DFT results

formula & case & functional & result \\
\hline
transition state of the gas-phase ligand exchange Mo(CH2CHCH2)4 + SiH3N(CH3)2 → Mo(CH2CHCH2)3(N(CH3)2) + SiH3CH2CHCH2 & singlet reaction channel & ωB97X-D3(BJ) & Mo-C distance (breaking bond) 2.61 Å; Mo-C Mayer bond order (breaking bond) 0.36; Si-N distance (breaking bond) 1.86 Å; Si-N Mayer bond order (breaking bond) 0.72; Mo-N distance (forming bond) 2.31 Å; Mo-N Mayer bond order (forming bond) 0.38 \\
intermediate of the gas-phase ligand exchange Mo(CH2CHCH2)Cp(CO)2 + SiH3N(CH3)2 → Mo(N(CH3)2)Cp(CO)2 + SiH3CH2CHCH2 & spin singlet, new bonds made and old ones not yet broken, off-path & ωB97X-D3(BJ) & Mo-C distance (bond that the reaction breaks) 2.32 Å; Mo-C Mayer bond order (bond that the reaction breaks) 1.22; Si-N distance (bond that the reaction breaks) 2.20 Å; Si-N Mayer bond order (bond that the reaction breaks) 0.36; Mo-N distance (bond that the reaction forms) 2.26 Å; Mo-N Mayer bond order (bond that the reaction forms) 0.55 \\
transition state of the gas-phase protolysis MoCp2Cl2 + HCOOH → Mo(HCOO)CpCl2 + CpH & singlet reaction channel & ωB97X-D3(BJ) & Mo-C distance (breaking bond) 2.17 Å; Mo-C Mayer bond order (breaking bond) 1.71; H-O distance (breaking bond) 1.33 Å; H-O Mayer bond order (breaking bond) 0.38; Mo-O distance (forming bond) 2.10 Å; Mo-O Mayer bond order (forming bond) 0.58 \\
gas-phase ligand exchange Mo(CH2CHCH2)Cp(CO)2 + SiH2I2 → MoCpI(CO)2 + SiH2ICH2CHCH2 & - & ωB97X-D3(BJ) & Mo-C distance (reacting bond in the first reactant) 2.20 Å; Mo-C Mayer bond order (reacting bond in the first reactant) 1.98; Hirshfeld charge on the Mo in the first reactant 0.38 e; Si-I distance (reacting bond in the second reactant) 2.41 Å; Si-I Mayer bond order (reacting bond in the second reactant) 1.18; Hirshfeld charge on the Si in the second reactant 0.24 e \\